| compound | symmetry | theory | remark | enthalpy of mixing ΔH_mix from the Cm end members NbPtS2Se2 and NbPtS2Te2 [meV atom⁻¹] |
|---|---|---|---|---|
| triclinic Nb2Pt2S4TeSe3 | P1, No. 1 | PET-OMAD-S (machine-learned potential) | doubtful: it includes the strain energy of another functional's geometry | -6.213 |
| triclinic NbPtS2TeSe | P1, No. 1 | DFT-LDA | doubtful: it includes the strain energy of another functional's geometry | 5.679 |